DFT results

With r²SCAN, we obtain for the (100) face of fcc Cs (terminated by a half-occupied layer of Cs over Cs) a Δz of surface Cs (positive away from the slab center) of -0.12 Å.